Simulation summary

Na2CeUTe4 [P2/m] by r2SCAN+rVV10 -> hole effective mass along the a axis 2.9 m_0, b-axis hole effective mass 5.1 m_0
Na3Nd(BO3)2 [P21/c] by DFT (r2SCAN) -> hole effective mass at 11 degrees from the crystallographic a direction 2.5 m_0, b-axis hole effective mass 24 m_0, m_h* (11° from c*) 32 m_0